Calculated properties

Crystal  Symmetry  System  Theory  Remark  Core-level Mg 2p binding-energy shift (relative to Mg on C's site at charge -2) [eV]
carbon (C)  Fd3̄m  Al-Mg pair (AlC–MgC), charge -1, atom: Mg with 9 C at 1.82 to 2.10 Å and 1 Al at 2.19 Å, part of the defect  PBEsol ΔSCF on r²SCAN geometries  such values missed their lab check, which had only other elements; one k-point can split like atoms by about 0.3 eV; the frozen core may make Mg's shifts 10 to 20% too large  3.57